Simulation summary

| Crystal | Symmetry | Method | Remark | Result |
|---|---|---|---|---|
| rhombohedral MoTi2Zr2 | R-3m | r2SCAN | - | spectral width of the hyperbolic region 0.00 eV; C* (CIE L*C*h) 3; color coordinate L* 82; a* (+ red, − green) 2; b* value 3; lowest principal plasma energy 3.26 eV |
| tetragonal ZnCdSe2 | P-4m2 | HSE06 | - | formation energy from the elements -0.8 eV per atom |
| monoclinic BeZnS2 | Cm | HSE06 | - | formation energy from the elements -1.0 eV per atom |
| triclinic Ti2Al2BiAgY2O12 | P1 | at 0 K, r2SCAN | - | largest clamped electro-optic coefficient 16.31 pm/V; max. n³r^S 204.7 pm/V; max. n³r^S/ε (ε parallel to the field) 5.31 pm/V |
| triclinic AlNa5KAs3 | P-1 | HSE06 | - | theoretical band gap 1.2 eV |
| tetragonal AlAuTe2 | I-42d | r2SCAN | - | V/N 30 Å³/atom |
| triclinic CaGe4Se5 | P1 | Meep, on r2SCAN+rVV10 with the gap of HSE06 | - | extinction ratio of the wire grid at 365 nm 41.0 dB; wire grid polarizer transmission (365 nm) 63 % |
| rhombohedral Ti3HfBa4O12 | R3m | r2SCAN | - | electronic part of the relative permittivity (ε_el) 5.31; frequency of the lowest-lying optic mode at the zone centre 48 cm-1; top of the phonon spectrum at Γ with the LO–TO correction applied 795 cm-1; mean wavenumber of the polar vibrational modes 49 cm-1 |
| triclinic Sb3O6B | P-1 | HSE06, of the electrons alone, at long wavelengths | - | double refraction 0.246; refractive index n 1.714 |
| Sr2La2Ge2O9 | P21/c | r2SCAN | - | crystal density 4.98 g/cm3; E_hull (compound itself excluded from the hull) 10 meV per atom; cohesive energy per atom 5.93 eV per atom |
| Mg2TiGeO6 | R3 | HSE06 | - | theoretical minimum direct energy gap 5.08 eV; theoretical band gap with SOC 5.02 eV |
| Co2CrRh3S8 | R-3m | r2SCAN+rVV10 | the magnetic order is undecided | net spin moment 0.2 μB per atom |